formula; symmetry; method; result
Mg2Ir2Ga; Immm, No. 71; r2SCAN meta-GGA; "interband part of Im ε(ω) at a photon energy of 3 eV 9.0; interband part of Im ε(ω) at a photon energy of 5 eV 10"
BaPd2InSi; P4/nmm, No. 129; r2SCAN meta-GGA; "interband part of Im ε(ω) at a photon energy of 3 eV 6.7; interband part of Im ε(ω) at a photon energy of 5 eV 6.0"
LaPd5Si2; Immm, No. 71; r2SCAN meta-GGA; "interband part of Im ε(ω) at a photon energy of 0.5 eV 70; interband part of Im ε(ω) at a photon energy of 0.75 eV 47; interband part of Im ε(ω) at a photon energy of 1 eV 40; interband part of Im ε(ω) at a photon energy of 1.25 eV 33; interband part of Im ε(ω) at a photon energy of 1.5 eV 23; interband part of Im ε(ω) at a photon energy of 2 eV 18"
Ba2AgBi2; C2/m, No. 12; r²SCAN+rVV10; "interband part of Im ε(ω) at a photon energy of 0.5 eV 2.5; interband part of Im ε(ω) at a photon energy of 0.75 eV 3.0; interband part of Im ε(ω) at a photon energy of 1 eV 5.7; interband part of Im ε(ω) at a photon energy of 1.25 eV 8.7; interband part of Im ε(ω) at a photon energy of 1.5 eV 13; interband part of Im ε(ω) at a photon energy of 2 eV 17"
Nb2Fe3Zn; P63/mmc; r2SCAN meta-GGA; "interband part of Im ε(ω) at a photon energy of 0.5 eV 115; interband part of Im ε(ω) at a photon energy of 0.75 eV 66; interband part of Im ε(ω) at a photon energy of 1 eV 48; interband part of Im ε(ω) at a photon energy of 1.25 eV 44; interband part of Im ε(ω) at a photon energy of 1.5 eV 37; interband part of Im ε(ω) at a photon energy of 2 eV 27"
molybdenum phosphide (MoP); P-6m2, No. 187; r2SCAN meta-GGA; "interband part of Im ε(ω) at a photon energy of 3 eV 17; interband part of Im ε(ω) at a photon energy of 5 eV 19"
AuRuTe4; P2/m, No. 10; r²SCAN+rVV10; "interband part of Im ε(ω) at a photon energy of 3 eV 16; interband part of Im ε(ω) at a photon energy of 5 eV 6.0"
ZrTi2Ni9; R-3m, No. 166; r2SCAN meta-GGA; "interband part of Im ε(ω) at a photon energy of 3 eV 19; interband part of Im ε(ω) at a photon energy of 5 eV 8.1"